Calculated properties

At the a calculation of effective masses (r2SCAN on HSE06's structure, without spin-orbit coupling) level, Ba₂HfSnO₆ (Fm-3m) shows a DOS effective mass of electrons m_de of 0.39 m₀, a hole DOS mass of 6.73 m₀, a mean hole effective mass m_h* of 2.02 m₀, a minimum energy separation to the next conduction band for states near the CBM of 0.46 eV, a lightest principal electron mass of 0.39 m₀ and an effective electron mass m_n* in the direction of largest mass of 0.39 m₀.